Task: estimate the DFT (PBEsol) result for the 8-formula-unit perovskite SrHfO3 cell containing 2 Nb in place of Hf and 1 vacant Sr site (lowest-energy config. found, stress = 0, SG P1, pseudocubic a ≤ b ≤ c) (remark: the same calculation in r2SCAN+rVV10 missed its lab check; the cell is polar, so this may be a frozen ferroelectric's response).
Answer: a-axis soft-mode frequency 169 cm^-1, b-axis soft-mode frequency 89 cm^-1, soft-mode frequency (E ∥ c) 196 cm^-1, soft-mode dielectric strength normalised to the sum over all polar phonons (E ∥ a) 0.11, relative weight of the soft mode in the phonon part of the permittivity (E ∥ b) 0.12 and soft-mode dielectric strength normalised to the sum over all polar phonons (E ∥ c) 0.09

Q: What does scalar-relativistic PBE0 give for an isolated system of one neutral niobium atom and one neutral indium atom (lowest electronic state found, unrestricted calculation) (remark: unlike r2SCAN's)?
A: The difference between the numbers of majority- and minority-spin electrons at 0.4 Å is 2, the difference between the numbers of majority- and minority-spin electrons at 0.45 Å is 2 and the difference between the numbers of majority- and minority-spin electrons at 1.6 Å is 2.